Computed values

## theta-Al2O3, F_{O}-H_{i} associate, charge -1, spin 1/2, on the O site with 3 Al at a mean 1.83 Å, about C1 symmetry, nucleus: O with 3 Al at 1.76 to 1.79 Å, 1.76 Å from the atom with the most spin
r2SCAN on HSE06 geometries results
remark: this charge is never the stable one; in a test radical the isotropic part was over 25% off the all-electron value
isotropic ¹⁷O hyperfine coupling a: -143 MHz
axial ¹⁷O hyperfine coupling b (A∥ = a + 2b): -10.7 MHz

## monoclinic HfO2, Sr_{Hf}-Ta_{Hf} associate, charge -2, spin 1/2, about C1 symmetry, nucleus: O with 1 Hf at 1.98 Å, 1 Ta at 2.00 Å and 1 Sr at 2.43 Å, 2.0 Å from the atom with the most spin
DD-PBE0 on HSE06 geometries results
isotropic ¹⁷O hyperfine coupling a: 5.36 MHz
axial ¹⁷O hyperfine coupling b (A∥ = a + 2b): -3.69 MHz
net spin on the atom (in its Voronoi cell): 0.041 electrons